Calculated properties

Formula & Symmetry & System & Method & Result \\
\hline
PdSe$_{2}$ (palladium diselenide) & Pa-3 & - & HSE06 & DOS within ~0.4 eV of E$_{F}$ 0.450 states/eV per atom \\
ZrCuGe$_{2}$ & P4/nmm & - & PBEsol & DOS within ~0.4 eV of E$_{F}$ 0.384 states/eV per atom \\
HfMoO$_{4}$ & Cmmm & - & TM & DOS within ~0.4 eV of E$_{F}$ 0.315 states/eV per atom; spin polarization ratio near the Fermi energy 98.86 %; largest local spin magnetic moment μ$_{spin}$ 1.723 μ_B \\
SrPdRhGe$_{2}$ & P4/nmm & $\mathrm{Ge_{Rh}}^{0}$ center, periodic cell with 30 atoms & HSEsol & DOS within ~0.4 eV of E$_{F}$ 0.354 states/eV per atom \\
Zr$_{2}$Ta$_{2}$MoC$_{5}$ & C2/m & $\mathrm{Mo_{Ta}}^{0}$ center, periodic cell with 30 atoms & r2SCAN & DOS within ~0.4 eV of E$_{F}$ 0.267 states/eV per atom \\
AuGeAs$_{2}$ & I-42d & $\mathrm{Ag_{Au}}$ center, sublattice concentration 1/8 & r2SCAN+SOC & DOS within ~0.4 eV of E$_{F}$ 0.407 states/eV per atom \\
La$_{6}$PtSe$_{3}$S$_{2}$ & P-1 & - & HSE06 & DOS within ~0.4 eV of E$_{F}$ 0.454 states/eV per atom \\
CaMg4Ag2 & P42/mnm & - & HSE03 & DOS within ~0.4 eV of E$_{F}$ 0.342 states/eV per atom \\
ZrAuZn2 & Cmcm & - & SG4 & DOS within ~0.4 eV of E$_{F}$ 0.471 states/eV per atom \\
La6Bi3SbTe2 & C2/m & neutral La vacancy (next to 3 Bi and 3 Te), 36-atom cell & r2SCAN+D3(BJ) & DOS within ~0.4 eV of E$_{F}$ 0.268 states/eV per atom \\
La$_{2}$Ir$_{2}$Cu & C2/m & $\mathrm{Ba_{La}}$ center, sublattice concentration 1/12 & r2SCAN & DOS within ~0.4 eV of E$_{F}$ 0.539 states/eV per atom \\
Y$_{2}$Zn$_{5}$Si & P2$_{1}$/m & $\mathrm{Al_{Zn}}$ center (3-fold site), sublattice concentration 1/20 & HSE06 & DOS within ~0.4 eV of E$_{F}$ 0.278 states/eV per atom \\
Ti$_{3}$NSe & Cmcm & $\mathrm{Br_{Se}}$ center, sublattice concentration 1/6 & HSE06 & DOS within ~0.4 eV of E$_{F}$ 0.436 states/eV per atom \\
antiperovskite Sm$_{3}$InN & - & $\mathrm{Sn_{In}}$ center, sublattice concentration 1/8 & PBEsol & DOS within ~0.4 eV of E$_{F}$ 4.099 states/eV per atom; spin polarization ratio near the Fermi energy 84.65 %; total magnetization of the cell 136.8 μ_B; largest local spin magnetic moment μ$_{spin}$ 5.353 μ_B \\
La$_{5}$Sn$_{3}$O & Fmmm & $\mathrm{S_{O}}$ center, sublattice concentration 1/4 & HSE06 & DOS within ~0.4 eV of E$_{F}$ 0.641 states/eV per atom \\
Nb2GaC MAX phase & P63/mmc & Cr substituting for Nb, 1 in 16 & r2SCAN & DOS within ~0.4 eV of E$_{F}$ 0.422 states/eV per atom \\
Y$_{4}$Zn$_{3}$In & R-3m & - & r2SCAN & DOS within ~0.4 eV of E$_{F}$ 0.695 states/eV per atom \\
LaRhPdSbAs & P4/nmm & $\mathrm{V_{Rh}}^{0}$ center, periodic cell with 30 atoms & r2SCAN+SOC & DOS within ~0.4 eV of E$_{F}$ 0.415 states/eV per atom \\
Sc$_{3}$S$_{4}$ & I4/mmm & $\mathrm{V_{S}}^{0}$ center (4-fold site), periodic cell with 35 atoms & PBEsol & DOS within ~0.4 eV of E$_{F}$ 0.403 states/eV per atom \\
Ta2Mo4BC3 & Amm2 & - & rev-vdW-DF2 & DOS within ~0.4 eV of E$_{F}$ 0.537 states/eV per atom \\
TiNbWAl$_{9}$ & Cm & $\mathrm{V_{Al}}^{0}$ center (next to 8 Al, 1 Nb and 3 Ti), periodic cell with 36 atoms & HSE06 & DOS within ~0.4 eV of E$_{F}$ 0.241 states/eV per atom \\
La$_{4}$Ga$_{3}$Sn & Pmm2 & $\mathrm{Cd_{Ga}}$ center (site 1 of 3), sublattice concentration 1/12 & PBEsol & DOS within ~0.4 eV of E$_{F}$ 1.037 states/eV per atom \\
V$_{15}$Al & Pm-3m & - & AM05 & DOS within ~0.4 eV of E$_{F}$ 1.460 states/eV per atom \\
Ca$_{3}$Pt$_{2}$Rh$_{2}$Ge$_{4}$ & Immm & $\mathrm{V_{Pt}}^{0}$ center, periodic cell with 33 atoms & HSE12s & DOS within ~0.4 eV of E$_{F}$ 0.327 states/eV per atom \\